RPBE gives the Cu6 Ga1 Ge1 (112) surface [No. 123] a H adsorption energy (RPBE) of -0.17 eV, a S adsorption energy (RPBE) of -0.93 eV and a RPBE adsorption energy difference E$_{ads}$(H) − E$_{ads}$(S) of 0.76 eV.

r2SCAN predicts that Y2Hf3 [Cmcm] has an E$_f$ of 0.07 eV per atom.

r2SCAN predicts that the La4 O19 Pt6 (321) surface [No. 197] has a surface energy per unit area of 1.61 J m⁻².

r2SCAN predicts that Ge3 Zr2 [No. 59] has a shear elastic modulus of 75 GPa and an elastic modulus (E) of 187 GPa.

r2SCAN predicts that Ga7 Sn8 Ti20 [No. 63] has a volume per atom of 17.6 Å3/atom.

r2SCAN+rVV10 gives the As4 Cd1 In4 Te1 (0001) surface [No. 164] a surface energy per unit area of 0.27 J m⁻².

r2SCAN predicts that the Al2 O6 Sr1 Th1 (111) surface [No. 123] (remark: may be polar) has a surface energy per unit area of 4.50 J m⁻².

r2SCAN gives Co1 Sn1 Te1 [No. 61] (remark: without spin-orbit coupling) a calculated E$_{gap}$ of 0.05 eV.